r2SCAN+rVV10 run on Cd-doped m-ZrO2 (P21/c), 3.12 cat% Cd, with 1.56% compensating O vacancies, stress-free, one quasi-random Zr31CdO63 cell finished: mean Bader charge of Cd = 1.33 e, mean Bader charge of Zr = 2.68 e, mean Bader charge of O = -1.34 e
r2SCAN+rVV10 run on centrosymmetric orthorhombic (Pbcn) HfO2 with Cd dopants on 6.25% of the metal sites and dopant-compensating vacancies on 3.12% of the O sites, stress-free, one quasi-random Hf30Cd2O62 cell finished: mean Bader charge of Cd = 1.33 e, mean Bader charge of Hf = 2.73 e, mean Bader charge of O = -1.36 e
r2SCAN+rVV10 run on polar orthorhombic HfO2 (space group 29) with cation-site Cd at 9.38% and compensating O vacancies on 4.69% of the O sublattice, stress-free, one quasi-random Hf29Cd3O61 cell finished: mean Bader charge of Cd = 1.32 e, mean Bader charge of Hf = 2.72 e, mean Bader charge of O = -1.36 e
r2SCAN+rVV10 run on polar orthorhombic ZrO2 (space group 29) with cation-site Cd at 6.25% and compensating O vacancies on 3.12% of the O sublattice, stress-free, one quasi-random Zr30Cd2O62 cell finished: mean Bader charge of Cd = 1.32 e, mean Bader charge of Zr = 2.68 e, mean Bader charge of O = -1.34 e